First-principles data

Crystal; Case; Method; Remark; In 3d core-level binding energy shift relative to the In average in the defect-free film [eV]
underdense amorphous InGaZnO4 of density 4.75 g/cm³; "In atom (with a share of the trapped electrons; neighbours O at 2.14, 2.30 and 2.44 Å; nearest metal Zn at 3.24 Å; 3.88 Å from the defect) at interstitial H (charge -1; as a hydroxyl; nearest metals Ga at 2.3 Å, Zn at 2.5 Å, Ga at 2.7 Å, Ga at 2.8 Å and Zn at 3.0 Å)"; LAK ΔSCF on r²SCAN geometries; "not checked against measurements; a learned potential made the glass; it may ionize in a larger cell; metals trap two of the electrons, and in HSE06 such forms are almost never as stable as charge +1; includes a lasting rearrangement of the glass; without the cell's charged background, about 0.2 eV higher per unit of positive charge"; -1.08